Simulation summary

Sn2TiS3Se3 (P3m1), at 0.5 GPa by rVV10 -> theoretical E_g 0.23 eV
I₂BrF (#12) by r2SCAN+D3(BJ) -> D_calc 4.320 g/cm^3, average nearest-neighbor distance ⟨d_NN⟩ 2.362 Å, length of lattice vector a 17.00 Å, unit-cell parameter b 7.266 Å, cell length c 4.540 Å, β angle of the conventional unit cell 104.7 degrees